Mo solute at the fcc Ir Σ5 (001) twist boundary, substituting for Ir, 1.35 solute atoms per nm² | r²SCAN | min. Mo-Ir interatomic distance, d_min 2.62 Å | Bader charge of the Mo solute 1.24 e | GB expansion along the plane normal, referenced to the clean GB 0.00 Å
La_Hf in the TiN(001)–m-HfO2(010)–TiN(001) capacitor stack with 3.7 surplus O per nm², 5.9 Å from the electrode's outer plane at interface 1, in the monoclinic HfO2, at a site bonded to 7 O, 9.4×10¹³ per cm² | LAK (remark: one site in one model) | defect charge state with EF aligned to the electrode Fermi level -1 e | electrons donated by the defect to the electrode (Bader) -0.43 | Bader charge of the La atom 2.15 e
β-Si3N4(0001) surface terminated with 6.0 F and 6.0 NH per nm², ligand transfer F* + SiHCl(CH3)2 → Cl* + SiHF(CH3)2, which hands Cl to a top Si atom (originally bonded to 3 N and 1 F), 1.50 nm² cell | HSE06-D3(BJ)//r2SCAN+rVV10 (remark: not checked against measurements) | pre-reaction adsorption energy, negative for a bound state -0.60 eV | reaction energy from the separated reactants to the separated products 0.18 eV | E(adsorbed products) − E(separated reactants) -0.31 eV | E_des(product) 0.50 eV
CHCCHCHCHC/TiN(100) with mixed N/Ti termination | rev-vdW-DF2 | shortest C-N distance (adsorbate C, surface N) 1.40 Å | shortest C-Ti distance (adsorbate C, surface Ti) 2.04 Å | d_max(C-C) within the adsorbate 1.44 Å
reaction MoCp2Cl2* → Mo(cyclo[CCHCHCHCH])CpCl2* + H* on Mo(110) precovered with 1.7 (Cp) per nm², 1.75 nm² cell | harmonic transition-state theory on rev-vdW-DF2 (remark: this method missed its lab check on clean surfaces' barriers; the barrier may be too low, as DFT didn't follow the whole path; any barrier to entering the layer is left out; may be too fast, as any rise to the separated fragments isn't counted) | log10 of the probability of reaction per impinging gas molecule at 300 °C, provided the layer does not block it 0.0
bare cubic TaN(100), distorted, reaction MoO2Cl* → MoO2* + Cl* (further dissociation; following MoO2Cl2 → MoO2Cl* + Cl*; the grafted Mo is bonded to one N and one Ta of the surface), 1.54 nm² cell | rev-vdW-DF2//r2SCAN+rVV10 (remark: not checked against measurements; its electronic state is in doubt; other bonds change too; the ideal slab's distortion is peculiar to this cell; the starting surface has a lower form) | energy of reaction -0.40 eV
second transition state in the aqueous cleavage of the Si-O bond of Si(CH2CH2CF3)(OH)2-OSiH3 (a cluster model of a low-k film or a silane's monolayer) by water (helped by H3PO4), 3 further explicit waters, etchant at 1 mol/L, associative path; at this point: H transfer | ωB97M-V/SMD//B3LYP-D4 | Wiberg index of the scissile Si–O bond to the leaving group 0.51 | central Si atomic charge (IAO) 1.76 e | partial charge on the leaving oxygen from intrinsic atomic orbital analysis -0.99 e
non-crystalline In–Ga–Zn oxide with [In]:[Ga]:[Zn] = 10:1:1, O atom (bonded to 3 In and 1 Zn; 2.82 Å from the defect) at an O vacancy (charge 0; the missing O was bonded to 3 In and 1 Ga; nearest metals Ga at 1.5 Å, In at 2.2 Å, In at 2.2 Å, In at 2.8 Å and In at 3.6 Å) | r²SCAN (remark: such values missed their lab check; a learned potential made the glass; the structure isn't a minimum in HSE06; includes a lasting rearrangement of the glass) | NQCC C_Q for ¹⁷O -1.20 MHz | electric field gradient asymmetry parameter 0.69
hexagonal lanthanum sesquioxide [P-3m1], Sb substitutional on La (SbLa), net spin 0 μB at charge +2 and 1 μB at charge +1, in a metastable form at charge +2 | HISS (remark: one charge is never the lowest (negative U); from an extrapolated curve; such barriers missed their lab check, and real ones can be far lower) | classical electron capture barrier at charge +2 from the configuration coordinate diagram 0.32 eV
Ru [P63/mmc], cleavage through a sheet of Mo on Ru sites in the (0001) plane, 3.95 Mo per nm² or 1 per 4 primitive cells of the plane, neutral cell, cut between atomic planes 2.13 Å apart | r²SCAN | cohesive stress at a rigid separation of 2.2 Å 7.93 GPa
Si vacancy with 4 N in place of 4 C beside it near the interface of nitrided SiO2 on the polar faces of 4H-SiC, 3.2 Å into the 4H-SiC from interface 1, the Si face, (0001), of 4H-SiC against nitrided SiO2 | TASK (remark: one site in one model; shallow levels aren't counted) | favored charge state with the Fermi energy at the 4H-SiC VBM 2 e | defect charge state with the Fermi level at the conduction band edge of 4H-SiC 0.00 e
alpha-aluminum(III) oxide [R-3c], Zn–C defect pair (ZnAl–CAl), charge +1, spin 1/2, about C1 symmetry, nucleus: Al with 6 O at 1.83 to 1.99 Å, 1.83 Å from the atom with the most spin | HSE (remark: the isotropic part lacks core polarization) | smallest-magnitude principal value of the ²⁷Al hyperfine tensor -23.1 MHz | intermediate-magnitude principal component of A(²⁷Al) -26.7 MHz | largest-magnitude principal value of the ²⁷Al hyperfine tensor -27.5 MHz
B1 magnesium monoxide, S substitutional on O (SO), charge +1, spin 1/2, about D2h symmetry, nucleus: O with 6 Mg at 2.08 to 2.11 Å, 5.93 Å from the atom with the most spin, mean of 2 alike | DD-PBE0 on HSE06 geometries | ¹⁷O isotropic hyperfine coupling constant -0.77 MHz | A_dip(¹⁷O) (A∥ = A_iso + 2A_dip) -1.40 MHz | oxygen-17 quadrupole coupling constant (QCC) -0.26 MHz | integrated spin magnetization in the atom's Voronoi volume 0.007 electrons
non-crystalline In–Ga–Zn oxide with [In]:[Ga]:[Zn] = 1:3:6, O atom (bonded to 2 Ga and 1 Zn; 3.23 Å from the defect) at an O vacancy (charge 0; the missing O was bonded to 1 Ga and 3 Zn; nearest metals Zn at 1.5 Å, Ga at 2.2 Å, Zn at 2.4 Å, Zn at 2.6 Å and Ga at 3.1 Å) | r²SCAN (remark: such values missed their lab check; a learned potential made the glass; it may ionize in a larger cell) | NQCC C_Q for ¹⁷O 4.28 MHz | electric field gradient asymmetry parameter 0.74
a-ZrO2 on a-Al2O3, O atom (bonded to 3 Al at 1.80 to 1.95 Å and 1 Zr at 2.49 Å; 2.2 Å from the defect's centre; 1.8 Å into the amorphous Al2O3 from the interface) at an O vacancy (charge 0; 3.0 Å into the amorphous Al2O3 from the interface) in a stack | r2SCAN ΔSCF on HSE06 geometries (remark: atoms' shifts narrowly missed their lab check; one small model of the interface) | O 1s CLS vs. the same atom with the defect absent 0.04 eV
HNEtMe adsorbed on Si(111), with one H on each top Si atom, coverage 0.87 per nm², intact | r2SCAN+rVV10 | total Bader charge summed over the adsorbate atoms, net of nuclear charge 0.00 e | adsorption-induced vacuum level shift -0.33 eV
(100) germanium substrate, originally bare with buckled dimers in a p(2×2) pattern, that has taken up 0.8 × 10¹⁴ HF/cm², recoil ejection of H from the surface, kick along the outward normal to the H atom, which has 1 H-Ge bond to the surface and lies 0.14 Å below the highest atom, 1.28 nm² cell at 0 K, one trajectory after a recoil of 3.259 eV | r2SCAN molecular dynamics | local magnetic moment in the atomic spheres of the H at 2.29 fs 0.00 μB | local magnetic moment in the atomic spheres of the H at 5.35 fs 0.00 μB | local magnetic moment in the atomic spheres of the H at 9.99 fs 0.33 μB | local magnetic moment in the atomic spheres of the H at 16.61 fs 0.36 μB
aluminum monophosphide [F-43m], zinc interstitial at the P-core 30-degree Shockley partial, Burgers vector 1/6⟨112⟩, line along ⟨110⟩, glide plane (111), core structure: glide set, with its core atoms paired along the line, one defect per 15.5 Å of line | HSE06 on r2SCAN geometries (remark: the same calculation in r2SCAN missed its lab check in Si) | defect–dislocation interaction energy at EF = Eg/2 above the VBM, attraction counted as positive, charge 0 at the core and +2 in bulk 1.89 eV | Eb to the dislocation (q = 0, Eb > 0 attractive) 3.17 eV
Al1 Os1 [Pm-3m], freestanding [111]-oriented nanowire, 0.45 nm in diameter,, 6 atoms per repeat, as Al3Os3, 300 K, current along the wire | PBEsol + non-self-consistent spin-orbit coupling on rescaled r2SCAN geometries (remark: not checked against measurements) | ballistic conductance Gb 4.00 G₀ | Sharvin conductance per unit area 1.99 ×10¹⁵ S/m² | specific ballistic conductance (G/A) divided by its bulk value 1.59 | σ/σ_bulk in the constant relaxation time approximation with τ = τ_bulk 1.38
gas-phase dissociative ionization e⁻ + SbMe2(tBu) → SbMe2⁺ + tBu + 2 e⁻ | PBE0-D3(BJ)//ωB97X-D3(BJ) (remark: not checked against measurements) | 0 K thermochemical limit for the reaction 9.55 eV
amorphous indium zinc oxide with an atomic In:Zn ratio of 1:1, O atom (bonded to 2 In and 2 Zn; 3.59 Å from the defect) at an O vacancy (charge +2; the missing O was bonded to 2 In and 2 Zn; nearest metals Zn at 2.1 Å, Zn at 2.2 Å, In at 2.3 Å, In at 2.8 Å and In at 3.3 Å) | r²SCAN (remark: such values missed their lab check; a learned potential made the glass) | NQCC C_Q for ¹⁷O 3.61 MHz | electric field gradient asymmetry parameter 0.47
the gas-phase protolysis SiHF2CH3 + HF → SiHF3 + CH4 | transition-state theory with Eckart tunneling on ωB97M-V//ωB97X-D3(BJ) (remark: this method missed its lab check on rates) | log10(k∞/cm³ molecule⁻¹ s⁻¹) at 100 °C -31.7 | log10(k∞/cm³ molecule⁻¹ s⁻¹) at 200 °C -27.9 | log10(k∞/cm³ molecule⁻¹ s⁻¹) at 300 °C -25.3 | log10(k∞/cm³ molecule⁻¹ s⁻¹) at 400 °C -23.5
F-terminated Si0.5Ge0.5(100)-(2×1) with one F per dimer atom, etch step (*Ge)(*Si)GeF2 + H(g) → (*Si)GeHF2 + *Ge• (H• breaking the Ge-Ge back bond; once the site has reacted with 1 F2), at a site with one Ge that starts bonded to F at 1.72, F at 1.78, Si at 2.40 and Ge at 2.43 Å, whose 2.43 Å bond breaks, 1.22 nm² cell | r2SCAN+rVV10 (remark: its k-points omit Γ, so the gap may be too wide; one random arrangement of the alloy) | slab valence band maximum (VBM) including surface states, relative to vacuum, before reaction -7.05 eV | vacuum-referenced lowest unoccupied eigenvalue of the slab prior to the step -5.56 eV
InGaZnO4 in the amorphous state, O atom (bonded to 1 In, 1 Ga and 1 Zn; to 1 In, 1 Ga and 2 Zn without the defect; 3.23 Å from the defect) at an O vacancy with one H 2.7 Å away (charge -1; as H on metal; the missing O was bonded to 1 In and 2 Zn; the metals nearest to the vacant site are Zn at 1.2 Å, Zn at 1.8 Å, In at 2.3 Å, Ga at 2.9 Å and Ga at 2.9 Å) | LAK on r2SCAN geometries (remark: such values missed their lab check; a learned potential made the glass; metals trap two of the electrons, and in HSE06 such forms are almost never as stable as charge +1) | NQCC C_Q for ¹⁷O 4.23 MHz
β-carborundum, I substitutional on C (IC), charge +1, no free-carrier scattering | HSE06 (partly with r2SCAN force constants) + T-matrix and Boltzmann transport (remark: the same calculation in r2SCAN missed its lab check on dopants that give free carriers; the defect's scattering is probably a little low; may not be converged in the phonon mesh; rough, as it's largely extrapolated to long waves; from a small supercell, whose images affect the defect strongly) | 300 K lattice thermal conductivity at a defect density of 1E21 cm-3 53.5 W/mK
iPr-dad adsorbed on Ni/Si-terminated NiSi(010) (axes b < a < c), iPr-dad: 1,4-diisopropyl-1,4-diazabutadiene | detailed balance with unit sticking on r2SCAN+rVV10//rev-vdW-DF2 (remark: the same calculation in rev-vdW-DF2 missed its lab check on binding energies) | log10 of the desorption rate constant in s⁻¹ at 200 °C -19.2 | log10 of the desorption rate constant in s⁻¹ at 300 °C -12.4 | log10 of the desorption rate constant in s⁻¹ at 400 °C -7.6
a-Al2O3/SnO(001) heterostructure, O atom (bonded to 1 H at 0.98 Å and 2 Al at 1.78 to 1.94 Å; bonded to the added H; 1.1 Å into the amorphous Al2O3 from the interface) at a regular Sn-Al bond with added H (charge +1; 0.3 Å into the SnO from the interface) in a stack | PBEsol ΔSCF on HSE06+D3(BJ) geometries (remark: atoms' shifts narrowly missed their lab check; one small model of the interface; the passivant doesn't stay bonded at the defect; the named bond stays whole, and another breaks) | O 1s CLS vs. the same atom with the defect absent 1.62 eV | ΔEB^initial(O 1s) vs. the same atom without the defect 1.48 eV | ΔEB^final(O 1s), screening term only, vs. the same atom without the defect 0.14 eV
O_i near the SiO2/Si0.5Ge0.5(001) interface, Si0.5Ge0.5 coherently strained to Si, 0.9 Å into the Si0.5Ge0.5 from interface 2, bonded to 1 Ge + 1 Si at charge 0, bonded to 2 Si at charge -2 | HSE (remark: one site in one model; its rebonding leaves an atom further out short of a bond; its depth differs with its charge) | total spin magnetisation in charge state -2 0.00 μB | distance from the O atom to its nearest bonded neighbor, Si, in the -2 charge state 1.676 Å | IAO charge of the O atom, charge state -2 -0.95 e
ordered Ga0.75Al0.25P [P-43m], Zn substitutional on Ga (ZnGa), an ordered alloy | r²SCAN | QTAIM charge of the Zn atom with the defect in the -1 charge state 0.65 e
free-standing wurtzite (P6_3mc) AlN(0001) slab with 10 cation layers, bare | r2SCAN+rVV10 (remark: this method missed its lab check; the relaxation didn't fully converge) | expansion (+) or contraction (−) of the 7–8 cation layer spacing relative to bulk (numbering starts at the face the polarization points toward) -0.6 % | expansion (+) or contraction (−) of the 8–9 cation layer spacing relative to bulk (numbering starts at the face the polarization points toward) -0.4 % | expansion (+) or contraction (−) of the 9–10 cation layer spacing relative to bulk (numbering starts at the face the polarization points toward) -0.6 %
amorphous gallium zinc oxide with an atomic Ga:Zn ratio of 1:2, Ga atom (bonded to 4 O; 2.88 Å from the defect) at interstitial H (charge -1; as H on metal; nearest metals Zn at 1.6 Å, Ga at 2.9 Å, Zn at 3.0 Å, Zn at 3.2 Å and Ga at 3.4 Å) | r²SCAN (remark: not checked against measurements; a learned potential made the glass; usually not the lowest form at this charge; without the cell's charged background, about 0.2 eV higher per unit of positive charge; with the core hole its sign may differ) | initial-state Ga 1s core-level binding energy shift relative to the Ga average in the defect-free film -0.23 eV | initial-state ΔBE(Ga 1s) vs. the same atom without the defect -0.03 eV
gaseous TiCl2(OEt), name: dichloro(ethoxo)titanium | G0W0@ωB97X-D3(BJ)//ωB97X-D3(BJ) (remark: not checked against measurements) | ionisation energy of occupied level 1, counted from the highest, degenerate levels grouped 8.7 eV | ionisation energy of occupied level 2, counted from the highest, degenerate levels grouped 11.2 eV | ionisation energy of occupied level 3, counted from the highest, degenerate levels grouped 11.8 eV | ionisation energy of occupied level 4, counted from the highest, degenerate levels grouped 11.9 eV | ionisation energy of occupied level 5, counted from the highest, degenerate levels grouped 11.9 eV | ionisation energy of occupied level 6, counted from the highest, degenerate levels grouped 12.0 eV